When the etch step *HfF + HF(g) → *HfF-F + H (on 1 O), where F is shared with Hf (HF splitting its H-F bond; once the site has reacted with 1 HF) on bare monoclinic HfO2(001) (1.06 nm² cell) is calculated with r²SCAN+rVV10 (remark: the surface is metastable, as it has a lower form), the length of the newly formed Hf-F bond in the product is 2.13 Å.

We ran r2SCAN on the bcc V(110)/bcc W(110) interface (sequence from the lowest layer up, 9:8 near-coincidence of surface cells, strains within 0.1%, 19° rotation between one crystal's close-packed rows and the next's) (remark: an idealized interface) and found that its Bader charge per area on the lower V (positive = electron loss) is 4.7 e/nm² and its Bader charge transfer per unit area, top W (positive when this W donates electrons) is -4.7 e/nm².

When boron monoarsenide (F4̄3m, no. 216) (stretched along [100] with all other stress components relaxed to a constant 4 GPa hydrostatic pressure, stress and strain in excess of their hydrostatic values) is calculated with r2SCAN, the volumetric strain at a tensile strain of 15% is 11.1 %, the volumetric strain at a tensile strain of 17.5% is 13.2 %, the volumetric strain at a tensile strain of 20% is 15.6 %, the volumetric strain at a tensile strain of 22.5% is 18.1 %, the volumetric strain at a tensile strain of 25% is 20.7 % and the volumetric strain at a tensile strain of 27.5% is 23.1 %.

When an O vacancy with added H near the interface of amorphous Al2O3 on amorphous SiO2 (1.2 Å into the amorphous Al2O3 from interface 2) is calculated with HSE06 (remark: one site in one model; not checked against measurements), the binding energy of H relative to a free H atom (positive if bound), charge state +1 before and after binding is 4.08 eV, the binding energy of H relative to a free H atom (positive if bound), charge state 0 before and after binding is 1.41 eV, the binding energy of H relative to a free H atom (positive if bound), charge state -1 before and after binding is 3.20 eV and the energy required to remove the H atom to a free atom, with the Fermi level at the CBM of amorphous Al₂O₃ is 3.11 eV.

We ran r²SCAN+rVV10 on BCl₃ precursor or reactant on an unpassivated α-Al₂O₃(11̄02) surface (molecularly adsorbed at 0.82 per nm²) (remark: not checked against measurements) and found that its binding energy to the surface (negative if bound) is -2.74 eV.

We ran r²SCAN+rVV10 on the band of the skeletal bend at CH bonded to two C and Hf (the lower in wavenumber of 2 such; 2 modes per cell) at the reacting site after the step N-H* + HfCp(NMe2)3 → N-Hf(C5H5)(NMe2)2* + HNMe2 on β-Si3N4(0001) with 6.0 NH2 and 6.0 NH per nm² (1.5 nm² cell) (remark: not checked against measurements; the product may have lower forms) and found that its absolute IR intensity A per cell (E-field perpendicular to the surface) is 2.7 km/mol.

When deligation of acetylacetonate, Al(acac)I2* → AlI₂* + acac*, on Al-terminated Ni₂Al₃(101̄1) (acac: acetylacetonate) is calculated with r²SCAN+rVV10//rev-vdW-DF2 (remark: the same calculation in rev-vdW-DF2 missed its lab check; DFT didn't follow the whole path), the E_TS − E_IS, with the adsorbed reactant as initial state is 0.85 eV and the transition-state energy referenced to the vapor-phase reactant is -2.25 eV.

We ran RPBE//r²SCAN+rVV10 on the etch step (*O)3SiF + HF(g) + H2O(g) → (*O)2SiF2 + *OH + H2O(g) (HF breaking the Si-O back bond, with H2O as the proton's relay) on α-cristobalite SiO2(101) with 4.9 NH2 per nm² (1.63 nm² cell) (remark: r2SCAN+rVV10 missed its lab check on barriers; a proton is already shared or passed in the adsorbed state; other bonds change too; the surface is metastable, as it has a lower form) and found that its E_a from the start of the path is 1.58 eV.

When SiF₄ on anatase TiO₂(101) with a fluorinated surface of 5.2 terminal F and 5.2 bridging F per nm² (molecularly adsorbed at 0.86 per nm²) is calculated with r²SCAN+rVV10, the shortest non-bonded adsorbate F to surface Ti distance is 3.54 Å and the largest change in Si-F bond length on adsorption is 0.006 Å.

When the bound C–vacancy pair, with the vacancy on the Si site, in nickel disilicide (Fm3̄m, no. 225) (C next to 4 Si, one Ni atom moved from its own site to a site of Si, including the vacancy's formation, C taken from diamond, removed Si referred to the pure element) is calculated with PBEsol on rescaled r²SCAN geometries (remark: not checked against measurements), the dissolution energy neglecting zero-point vibrations is 3.24 eV.

When polar o-ZrO₂ with 12.5% of the cations replaced by Y and 3.12% of the O sites left vacant as compensation ((001)-oriented film, ε = 0% (biaxial), one Zr₂₈Y₄O₆₂ special quasirandom structure, monodomain, x1 along the long cell axis, x3 along P referenced to fluorite) is calculated with r²SCAN+rVV10 (remark: not checked against measurements; a more distorted form of the stress-free polar phase is lower), the e33 is -1.02 C m⁻², the e31 is -0.22 C m⁻², the e32 is -1.24 C m⁻², the e15 is 0.03 C m⁻² and the e24 is 0.78 C m⁻².

When the etch step (*Si)2SiI2 → the surface without it + SiI2(g) (SiI2 leaving; once the site has reacted with 1 HI) on Si(100)-(2×1):H with one H per dimer atom (1.18 nm² slab model) is calculated with r²SCAN+rVV10 (remark: its k-points omit Γ, so the gap may be too wide), the vacuum-aligned HOMO level of the starting slab is -5.34 eV, the LUMO level of the slab before the etch step (E_vac = 0) is -3.60 eV, the vacuum-aligned highest occupied level of the product slab, free of gaseous products is -5.36 eV and the lowest unoccupied orbital energy ε_LUMO of the slab relative to E_vac (post-step, any volatile product removed) is -4.34 eV.

When Si at an interstitial site in ordered In₀.₂₅Al₀.₇₅As (P4̄3m, no. 215) (atomically ordered alloy) is calculated with r2SCAN, the net atomic charge of Si from Bader analysis, defect charge state +2 is 0.18 e, the net atomic charge of Si from Bader analysis, defect charge state 0 is -0.26 e and the net atomic charge of Si from Bader analysis, defect charge state -2 is -0.15 e.

We ran r2SCAN on (V_O + N) near the interface of β-Ga₂O₃(2̄01) with overlying amorphous Al₂O₃ (0.7 Å into the a-Al₂O₃ from interface 2) (remark: one site in one model; a lower structure may be missing; includes a wider rearrangement of the stack; an unsure charge correction; not checked against measurements) and found that its binding energy (positive if bound) relative to a free N atom (Fermi level at the VBM of β-Ga2O3) is 4.23 eV.

When a Li-for-Sc substitution in ordered Sc₀.₁₂₅Al₀.₈₇₅N (Cm, no. 8) (atomically ordered alloy) is calculated with r²SCAN with HSE06 band edges (remark: the carriers may be the host's own; a charge may not be stable; a further charge may be stable), the maximum stable charge state is 3 e.

We ran r²SCAN+rVV10 on one CO2 molecule in GeSe₂ with an amorphous structure (lowest-energy interstitial site of one cell, centre 1.73 Å from the nearest pristine host atom, shortest contact with the host O···Se 3.04 Å, static configuration) (remark: a learned potential made the glass; counted from a lower form of the glass) and found that its highest harmonic normal-mode frequency of the gas species with the glass network fixed is 2390 cm⁻¹, its harmonic wavenumber ν̃ of the 2nd highest guest mode in a rigid glass matrix is 1350 cm⁻¹, its 3rd largest harmonic wavenumber of the guest species with the host immobilized is 630 cm⁻¹, its 4th highest harmonic vibrational wavenumber of the guest in the rigid glass is 600 cm⁻¹, its 5th highest harmonic vibrational wavenumber of the guest in the rigid glass is 130 cm⁻¹ and its 6th highest harmonic vibrational wavenumber of the guest in the rigid glass is 100 cm⁻¹.

When a C atom (bonded to 2 H and 2 C) of intact adsorbed (3-aminopropyl)triethoxysilane on ruthenium (0001) bearing a complete H adlayer in the fcc positions (at a coverage of 0.63/nm²) is calculated with r²SCAN ΔSCF on r²SCAN+rVV10 geometries (remark: not checked against measurements; at best metastable, as a reacted form is lower), the initial-state part of the C 1s shift (relative to C bonded to 2 H and 2 C in gaseous APTES, after adding the adsorbate-free surface's work function) is 1.41 eV.

When Co (P63/mmc) (in tension along [10-10], other stresses relaxed) is calculated with PBEsol, the transverse strain ε_[1̄21̄0] under an applied tensile strain of 1% is -0.4 %, the transverse strain ε_[1̄21̄0] under an applied tensile strain of 2.5% is -0.9 %, the transverse strain ε_[1̄21̄0] under an applied tensile strain of 5% is -1.6 %, the transverse strain ε_[1̄21̄0] under an applied tensile strain of 7.5% is -2.2 % and the transverse strain ε_[1̄21̄0] under an applied tensile strain of 10% is -2.5 %.

We ran B2GP-PLYP-D3(BJ)//ωB97X-D3(BJ) on gaseous LaCl2(OtBu) (name: (tert-butoxo)dichlorolanthanum) (remark: not checked against measurements) and found that its vertical ionization energy is 9.98 eV, its IE_ad is 9.11 eV, its vertical electron affinity is 0.96 eV, its electron affinity (adiabatic) is 1.04 eV and its vertical electron detachment energy of the anion is 1.17 eV.

We ran r²SCAN molecular dynamics on the recoil ejection of ZrF from the surface of initially bare monoclinic ZrO2(-111), then modified (O replaced by 2 F: 0.8 per nm²) (kick along the outward normal to the group ZrF as a whole with ligands that it shared with its neighbours, which has 5 Zr-O, 1 Zr-F and 1 F-Zr bonds to the surface and whose Zr lies 1.15 Å below the highest atom, 1.33 nm² cell at 0 K, one trajectory after a recoil of 21.11 eV, the departing fragment being the kicked atoms with any ligands that hung on them, less any that have broken away) (remark: may be off, as the trajectory didn't conserve energy well) and found that its fragment rise at 105.12 fs is 3.50 Å, its fragment rise at 148.75 fs is 4.02 Å, its fragment rise at 211.45 fs is 4.51 Å and its fragment rise at 289.43 fs is 5.01 Å.

We ran r²SCAN+rVV10 on the reaction Zn-O + NH3 → Zn-NH2 + H-O of one molecule with one Zn-O bond in ZnSnO₃ with an amorphous structure (at one 2.1 Å bond picked as typical, with the attacked Zn bonded to 6 O, and the leaving O to 3 Zn and 1 Sn at angles of 89°, 107° and 148° to the bond, before the molecule comes) (remark: a learned potential made the glass) and found that its Bader charge on the attacked Zn atom is 1.35 e and its QTAIM charge of the leaving O atom is -1.26 e.

When the aqueous cleavage of the Si-Br bond of Si(SiH3)3-Br (a cluster model of silicon after a halogen's etch) by water (6 further explicit waters, in pure water, associative path) is calculated with ωB97M-V/C-PCM//B3LYP-D4 (remark: this method missed its lab check; rough, as its top isn't a saddle), the effective activation Gibbs energy at 25 °C (maximum rise above the lowest preceding minimum, reactants included) is 29.5 kJ/mol and the log10 of the reaction rate per bond in 1/s from the Eyring equation for pure water at 25 °C is 7.6.

We ran DD-PBE0 on HSE06 geometries on Al on Hf's site next to W on Hf's site in HfZrO4 (Pc) (polar orthorhombic phase, Hf and Zr in alternate (001) planes, charge -2, spin 3/2, about C1 symmetry, nucleus: Zr with 7 O at 2.05 to 2.29 Å, 3.42 Å from the atom with the most spin) and found that its site spin magnetisation (Voronoi-cell integration) is 0.014 electrons.

We ran LAK on r²SCAN geometries on an O atom (bonded to 2 Ga and 1 Zn; 3.06 Å from the defect) at interstitial H (charge -1; as a hydroxyl; nearest metals Ga at 2.5 Å, Zn at 2.6 Å, Ga at 2.7 Å, Zn at 2.7 Å and Zn at 2.9 Å) in a-Ga-Zn-O (cation ratio Ga:Zn = 2:1) (remark: such values missed their lab check; a learned potential made the glass; metals trap two of the electrons; includes a lasting rearrangement of the glass) and found that its nuclear quadrupole coupling constant C_Q of ¹⁷O is 4.55 MHz.

When an O atom (neighbours Ga at 1.82 Å (which has 4 O), Zn at 1.95 Å (4 O), In at 2.02 Å (6 O), In at 2.61 Å (6 O); 3.82 Å from the defect) at an O vacancy (charge +2; the missing O was bonded to 1 In, 1 Ga and 1 Zn; nearest metals Zn at 2.3 Å, In at 3.3 Å, Ga at 3.3 Å and In at 3.6 Å) in a-InGaZnO₄ (low density, 4.75 g/cc) (broadened by 1 eV, energy scale aligned to the experimental peak of ZnO) is calculated with r²SCAN with a full core hole (remark: such values missed their lab check; a learned potential made the glass), the O K-edge absorption onset at a cross section of 0.25 Mb is 532.06 eV, the E_centroid (O K-edge XAS, 528–548 eV) is 538.73 eV, the E_peak (O K-edge XAS, peak 1 of 4) is 533.4 eV, the O K-edge NEXAFS peak energy (2nd peak out of 4) is 535.5 eV, the O K-edge absorption peak energy (3rd of 4 peaks) is 537.6 eV and the energy position of peak 4 of 4 in the O K-edge X-ray absorption near-edge structure is 543.1 eV.

When the dissociation of adsorbed CH₃CH₂OH into adsorbed CH₃CHOH and H on Ir(111) with 1.9 preadsorbed Cp ligands per nm² (lateral cell area: 1.61 nm²) is calculated with harmonic transition-state theory on RPBE//rev-vdW-DF2 (remark: the layer has a lower arrangement that the search missed), the base-10 logarithm of the per-site reverse rate constant in s⁻¹ at 300 °C and unit coverages is 8.1.

When Ca diffusion by exchange with a vacancy in rhenium (P6₃/mmc, no. 194) (substitutional on the Re site, paired with V_Re) is calculated with PBEsol on r²SCAN geometries (remark: not checked against measurements; may not be converged with the cell's size), the solute–vacancy binding enthalpy at 0 K (positive when the pair is bound) is 1.11 eV.

When the 30 In atoms in amorphous InGaZnO_x (In/Ga/Zn molar ratio 5/1/6) (melt-quench model no. 5, without defects) is calculated with r2SCAN (remark: not checked against measurements; a learned potential made the glass), the atom-to-atom spread (1σ) of the initial-state In 1s shift is 0.26 eV, the minimum initial-state ΔBE(In 1s) referenced to the average BE is -0.58 eV and the maximum ΔE_B(In 1s) (initial-state, relative to the atoms' mean) is 0.44 eV.

We ran HSE06 on r²SCAN geometries on an O atom (bonded to 1 In, 1 Ga and 2 Zn; 3.12 Å from the defect) at interstitial H (charge +1; as a hydroxyl; nearest metals Zn at 2.4 Å, Ga at 2.4 Å, In at 2.4 Å, In at 2.5 Å and Zn at 2.6 Å) in amorphous InGaZnO_x (In/Ga/Zn molar ratio 5/1/3) (remark: such values missed their lab check; a learned potential made the glass) and found that its nuclear quadrupole coupling constant C_Q of ¹⁷O is 2.33 MHz.

We ran r²SCAN on r²SCAN+rVV10 geometries on a C atom (bonded to O and Ru) of intact adsorbed tricarbonyl(1,3-cyclohexadiene)ruthenium on uncovered (111) face of copper (at a coverage of 1.14/nm²) (remark: partly dissociated, with a bond stretched by over 18%; at best metastable, as a reacted form is lower) and found that its Bader charge of C with the core hole (hole charge included) is 0.32 e.

When a Zn atom (bonded to 4 O; 3.20 Å from the defect) at interstitial H (charge +1; as a hydroxyl; nearest metals Ga at 2.6 Å, In at 2.7 Å, In at 2.7 Å, Zn at 3.2 Å and Ga at 3.2 Å) in amorphous InGaZnO_x (In/Ga/Zn molar ratio 2/3/1) is calculated with r2SCAN (remark: not checked against measurements; a learned potential made the glass; includes a lasting rearrangement of the glass; without the cell's charged background, about 0.2 eV higher per unit of positive charge; with the core hole its sign may differ), the Zn 1s XPS binding energy shift (initial-state approximation) referenced to the mean of all Zn sites in the defect-free film is 0.26 eV and the initial-state Zn 1s core-level shift (CLS) from the same atom's binding energy in the pristine structure is 0.05 eV.

When the Si-Mo pair (Si_In–Mo_In) in bixbyite diindium trioxide (charge +2, spin 1, on the In site with 6 O at a mean 2.19 Å and the In site with 6 O at a mean 2.19 Å, about C1 symmetry, nucleus: In with 6 O at 2.12 to 2.33 Å, 3.4 Å from the atom with the most spin) is calculated with HSE06 (remark: rough, as it's sensitive to the k-mesh; the isotropic part lacks core polarization), the A(¹¹⁵In) principal value (smallest in magnitude) is 54.4 MHz, the A(¹¹⁵In) principal value (second largest in magnitude) is 54.6 MHz and the ¹¹⁵In hyperfine A-tensor eigenvalue with the largest absolute value is 57.5 MHz.